Simulation summary

WTeS/Mo0.25W0.75Te2 vdW heterojunction / r2SCAN+rVV10 with HSE06 band edges (remark: this method failed a lab check: barrier for holes) / VBO (Mo0.25W0.75Te2 − WTeS) 1.12 eV
I-42m V3S(110) on Fm-3m Au(110) / r2SCAN+rVV10 / work per unit area to separate the interface into two free surfaces 2.28 J/m2 / shortest distance across the interface 2.57 Å / CPD -0.898 eV
NbSi2 on top of BeTe(110) / r2SCAN with HSE06 band edges (remark: this method failed a lab check: a barrier's change between two contacts on one III–V crystal; this method failed a lab check: a barrier's change between two nitrides or other such compounds on Si or Ge) / Schottky barrier height for electrons 1.81 eV / Schottky barrier height for holes 0.596 eV
P42/mnm MgF2(100)/R3m KBrO3(11-20) / r2SCAN+rVV10 with HSE06 band edges / VBO (MgF2 − KBrO3) -2.23 eV / CBO (MgF2 − KBrO3) 2.62 eV
F-43m ZrCoBi(110)/Cc Cu2SnS3(010) / r2SCAN+rVV10 with HSE06 band edges / VBO (ZrCoBi − Cu2SnS3) -0.0498 eV / CBO (ZrCoBi − Cu2SnS3) 0.643 eV
Pm-3m ThTe(100) on Ia-3d Y3Al5O12(100), fit 2 / r2SCAN+rVV10 with HSE06 band edges (remark: this method failed a lab check: a barrier's change between two metals on one substrate) / Schottky barrier height for electrons 0.983 eV / Schottky barrier height for holes 5.26 eV
P63/mmc Na3As(0001)/I4/mmm Ba2ZrO4(001) / r2SCAN+rVV10 with HSE06 band edges / VBO (Na3As − Ba2ZrO4) 2.33 eV / CBO (Na3As − Ba2ZrO4) -1.57 eV
P63/mmc Tc(10-10) on I4/mmm Ba4Sb2O(001) / r2SCAN+rVV10 / shortest distance across the interface 2.60 Å / interface dipole Δ 2.15 eV
Fm-3m SrO(100) on Fm-3m SrTe(100) / r2SCAN+rVV10 / work per unit area to separate the interface into two free surfaces 0.428 J/m2 / shortest distance across the interface 2.48 Å / interface dipole Δ -1.11 eV
CuAu(101) coating on Mo2N(100) / r2SCAN+rVV10 / reversible work per unit area to separate the interface into two free surfaces 2.81 J/m2 / work of adhesion (capped at twice the metal surface energy) 2.81 J/m2 / contact angle 4.29 degrees / film–substrate separation 2.32 Å
Fd-3m Ge(110)/Pna21 CdP2(100) / r2SCAN+rVV10 with HSE06 band edges / VBO (Ge − CdP2) 1.13 eV / CBO (Ge − CdP2) -0.321 eV
Fd-3m La2Hf2O7(110) on F-43m CdSe(110) / r2SCAN+rVV10 with HSE06 band edges / VBO (La2Hf2O7 − CdSe) -1.25 eV / CBO (La2Hf2O7 − CdSe) 3.27 eV